{"compound": "GaB4As5", "space_group": "Cm", "system": "Si_Ga, substitution level 1/5", "method": "DFT (PBEsol)", "theoretical widest gap near the Fermi level [eV]": 0.292, "theoretical gap between filled and empty levels [eV]": 0.000}